Calculated properties

the reaction WCp2* → W(cyclo[CCHCHCHCH])(Cp)* + H* on W(110) was studied in harmonic transition-state theory on rev-vdW-DF2 (remark: this method missed its lab check on barriers), where its lg(k_fwd/s⁻¹) at 200 °C equals 10.6, its lg(k_fwd/s⁻¹) at 300 °C equals 11.0, its lg(k_fwd/s⁻¹) at 400 °C equals 11.3 and its 300 °C reverse rate constant per site at unit coverages, log10(k/s⁻¹) equals 3.8.

Within harmonic transition-state theory on RPBE//rev-vdW-DF2, the step in which adsorbed CH2C(O)CHC(CH2)O and adsorbed O react to give adsorbed CH2C(O)CHC(CH)O and adsorbed OH on Rh(111) is found to have a log10 of the forward rate constant in s⁻¹ at 200 °C, per site at unit coverages of -4.1, a log10 of the forward rate constant in s⁻¹ at 300 °C, per site at unit coverages of -1.1, a log10 of the forward rate constant in s⁻¹ at 400 °C, per site at unit coverages of 1.1 and a 300 °C reverse rate constant per site at unit coverages, log10(k/s⁻¹) of 3.2.

the reaction TaNI* → TaN* + I* on N-terminated ε-TaN(10-11) was studied in harmonic transition-state theory on r2SCAN+rVV10//rev-vdW-DF2 (remark: the same calculation in rev-vdW-DF2 missed its lab check on barriers), where its lg(k_fwd/s⁻¹) at 200 °C equals 9.8, its lg(k_fwd/s⁻¹) at 300 °C equals 10.2, its lg(k_fwd/s⁻¹) at 400 °C equals 10.6 and its 300 °C reverse rate constant per site at unit coverages, log10(k/s⁻¹) equals 9.8.

Within harmonic transition-state theory on RPBE//rev-vdW-DF2, the reaction Ti(CH3CH(CH3)O)2(NH)* → Ti(CH3CH(CH3)O)2* + NH* on N/Ti-terminated TiN(100) is found to have a lg(k_fwd/s⁻¹) at 200 °C of -14.6, a lg(k_fwd/s⁻¹) at 300 °C of -9.9, a lg(k_fwd/s⁻¹) at 400 °C of -6.7 and a 300 °C reverse rate constant per site at unit coverages, log10(k/s⁻¹) of 4.0.

Within harmonic transition-state theory on RPBE//rev-vdW-DF2, the reaction Ti(N(CH3)2)2(Cp)* → Ti(N(CH3)2)(Cp)* + N(CH3)2* on Al-terminated γ-TiAl(110) (remark: may include the slab's own magnetism; the program warned about an electronic state) is found to have a lg(k_fwd/s⁻¹) at 200 °C of 9.5, a lg(k_fwd/s⁻¹) at 300 °C of 10.1, a lg(k_fwd/s⁻¹) at 400 °C of 10.6 and a 300 °C reverse rate constant per site at unit coverages, log10(k/s⁻¹) of 4.4.

CHCHCHCHCCHC(a) → CCHCHCHCCHC(a) + H(a) on the Ir(111) facet was studied in harmonic transition-state theory on RPBE//rev-vdW-DF2, where its lg(k_fwd/s⁻¹) at 200 °C equals 7.9, its lg(k_fwd/s⁻¹) at 300 °C equals 8.9, its lg(k_fwd/s⁻¹) at 400 °C equals 9.5 and its 300 °C reverse rate constant per site at unit coverages, log10(k/s⁻¹) equals 7.0.

Within harmonic transition-state theory on rev-vdW-DF2, the reaction Ru(chd)(CO)* → Ru(CO)* + chd* on Al-terminated RuAl(100) (chd: 1,3-cyclohexadiene) (remark: this method missed its lab check on barriers; only an estimate, as no saddle converged) is found to have a lg(k_fwd/s⁻¹) at 200 °C of -5.0, a lg(k_fwd/s⁻¹) at 300 °C of -1.6, a lg(k_fwd/s⁻¹) at 400 °C of 0.8 and a 300 °C reverse rate constant per site at unit coverages, log10(k/s⁻¹) of 3.8.

the reaction NiCp(NO)* → Ni(NO)* + (Cp)* on Si-terminated NiSi2(111) was studied in harmonic transition-state theory on rev-vdW-DF2 (remark: this method missed its lab check on barriers), where its lg(k_fwd/s⁻¹) at 200 °C equals 10.9, its lg(k_fwd/s⁻¹) at 300 °C equals 11.3, its lg(k_fwd/s⁻¹) at 400 °C equals 11.6, its 300 °C reverse rate constant per site at unit coverages, log10(k/s⁻¹) equals 9.7 and its log₁₀ of the surface reaction probability per collision from the gas phase at 300 °C equals 0.0.